DFT results

Task: estimate the PBEsol result for the point defect Ru_{Co} in W2RhCo in I4/mmm (1 out of 8).
Answer: electronic density of states near the Fermi level (within about 0.4 eV) 0.623 states/eV per atom

Q: What does r²SCAN give for the point defect V_{Sn}^0 in Pd12CuSn6 in R-3 (cell size N_atoms = 38)?
A: The electronic density of states near the Fermi level (within about 0.4 eV) is 0.363 states/eV per atom.

Task: estimate the r²SCAN result for PdAu4SnAs2 in Immm.
Answer: electronic density of states near the Fermi level (within about 0.4 eV) 0.417 states/eV per atom

Task: estimate the HISS result for BaAgF5(100) surface in P-1 (8.3 Å thick layer).
Answer: electron affinity (EA) 5.28 eV